Formula, Space group, System, measured, Method, Remark, Result
Al₂ScCON, R3̄m, -, -, HSE06, -, calculated band gap 1.10 eV
Sc8C2N3, C2/m, (221) surface, -, r2SCAN, -, surface energy 1.25 J/m²
Al₉Pt₃Ca₂, Cmcm, -, -, r2SCAN, -, formation energy -0.87 eV per atom
Ag4(SeO4)Te, P213, -, -, r2SCAN, -, shear modulus 16 GPa; Young's modulus 42 GPa
Ti₄N₅, I4/m, -, -, PBEsol, -, resistivity at 300 K 42.7 μΩ cm
AlNi₂Y₂, Immm, -, -, "r2SCAN, quasi-harmonic to first order", -, mean linear thermal expansion at 300 K by r2SCAN 12.61 10⁻⁶/K; mean linear thermal expansion from 300 to 1000 K by r2SCAN 13.3 10⁻⁶/K; mean Grüneisen parameter at 300 K by r2SCAN 1.66; thermal pressure coefficient at 300 K by r2SCAN 3.54 MPa/K
BeAg₂SiSe₄, I4̄, -, -, r2SCAN, -, formation energy -0.48 eV per atom
Zn(C₂H₅N₅)(CO₃), Pna2₁, -, -, r2SCAN+rVV10, -, formation energy -0.55 eV per atom
AlZn₂CuTe₄, I4̄2m, -, -, r2SCAN+rVV10, -, lattice thermal conductivity in its best direction at 300 K by the Boltzmann equation in r2SCAN 12.61 W/(m K)
post-perovskite Fe₂O₃, Cmcm, -, "Fe2O3 (R-3c): refractive index 3.01 (at 589 nm, 298 K)", "PBEsol+DMFT at 600 K with no U on the anions, paramagnetic, at long wavelengths", -, long-wave refractive index by DMFT 2.01
NiBaO₂, Cmcm, -, -, AMSET (on r2SCAN+U's bands), -, mobility of electrons in the photodiode 2.8 cm²/(V s); mobility of holes in the photodiode 2.0 cm²/(V s)
AlLiTe₂, I4̄2d, -, -, r2SCAN+rVV10, -, volume 29.7 Å³ per atom
O3-CrNaO₂, R3̄m, "gap: HSE06, wavelength: 216, period: 87, width: 26, height: 131", -, "Meep, on r2SCAN+U with the gap of HSE06", -, wire-grid extinction ratio at 216 nm 8.7 dB; wire-grid transmittance at 216 nm 73 %
monoclinic NiNaO₂, -, temperature: 300, -, r2SCAN+U, without scattering by spins, lattice thermal conductivity in its best direction at 300 K by the Boltzmann equation in r2SCAN+U 29.65 W/(m K); mean lattice thermal conductivity with one isotope of each element at 300 K by the Boltzmann equation in r2SCAN+U 17.33 W/(m K); lattice thermal conductivity along a at 300 K by the Boltzmann equation in r2SCAN+U 13.12 W/(m K); lattice thermal conductivity along b at 300 K by the Boltzmann equation in r2SCAN+U 29.65 W/(m K); lattice thermal conductivity along c at 300 K by the Boltzmann equation in r2SCAN+U 8.58 W/(m K)
Cu₂ZrSc₃, P4/mmm, (102) surface plane, -, r2SCAN, -, surface energy 1.55 J/m²
InLuO₃, Ibca, -, -, r2SCANh, -, static dielectric constant 11.2
AlTa₃, Cmcm, -, "AlTa3 (phase not stated): formation enthalpy -37.2 kJ/mol (298 K, Knudsen effusion mass spectrometry)", revTPSS, -, formation energy -0.15 eV per atom
γ-WFe₂O₆, -, -, -, "HSE06, on the structure from r2SCAN+U, of the electrons alone, at long wavelengths", -, refractive index 2.356; birefringence 0.144
Nb₃GaO₉, Pmc2₁, (210) surface plane, -, r2SCAN, -, ionization potential 7.40 eV
Ta₅N₆, P6₃/mcm, -, -, "Eliashberg theory (on r2SCAN's linear response, with PBEsol's spin-orbit correction)", -, "coherence length without defects in r2SCAN, with any correction for spin-orbit coupling 9 nm; product of λ and the phonons' mean square energy in r2SCAN, with any correction for spin-orbit coupling 1553 meV²; logarithmic mean energy of the phonons that couple in r2SCAN, with any correction for spin-orbit coupling 20.8 meV"
monticellite (MgCaSiO₄), -, -, -, r2SCAN, -, lattice thermal conductivity in its best direction at 300 K by the Boltzmann equation in r2SCAN 7.75 W/(m K)
GaCdAgTe₃, Cc, temperature: 300, -, Boltzmann equation in r2SCAN+rVV10, -, "mean lattice thermal conductivity at 300 K by the Boltzmann equation in r2SCAN 1.59 W/(m K); lattice thermal conductivity in its worst direction at 300 K by the Boltzmann equation in r2SCAN 1.51 W/(m K); ratio of the best direction's lattice thermal conductivity to the worst's at 300 K by the Boltzmann equation in r2SCAN 1.14; mean width of the phonons, as a share of their frequency, at 300 K by the Boltzmann equation in r2SCAN 3.50 %; share of the lattice thermal conductivity that is tunnelling between modes at 300 K by the Boltzmann equation in r2SCAN 6.00 %"
Mo₃Ba₄O₁₀, I4/mmm, -, -, "r2SCAN+U, with PBEsol+U's ε∞", -, "highest vibration at Γ, with the longitudinal shift 650 cm⁻¹; width of negative permittivity between 770 and 1250 cm⁻¹ 0 cm⁻¹"
ε1-Cu₃Ge, -, -, -, r2SCAN, -, width of the hyperbolic range of photon energy 0.00 eV; chroma C* 6; lightness L* 78; redness a* -1; yellowness b* -6; least plasma energy over polarisations 6.41 eV